wurtzite AlN, pair made of a Sc dopant on an Al site and a N vacancy, charge -2, spin 1/2, about C1 symmetry, nucleus: Al with 3 N at 1.95 to 1.97 Å, 2.81 Å from the atom with the most spin
functional: r²SCAN on HSE06 geometries
remark: the isotropic part lacks core polarization
isotropic ²⁷Al hyperfine coupling a: 170 MHz
axial ²⁷Al hyperfine coupling b (A∥ = a + 2b): 13.6 MHz

α-Al2O3, pair made of a C dopant on an O site and a C dopant on an O site, charge -1, spin 1/2, about C1 symmetry, nucleus: Al with 5 O at 1.87 to 2.05 Å and 1 C at 1.92 Å, 2.76 Å from the atom with the most spin
functional: HSE06
remark: the isotropic part lacks core polarization
isotropic ²⁷Al hyperfine coupling a: 174 MHz
axial ²⁷Al hyperfine coupling b (A∥ = a + 2b): 8.92 MHz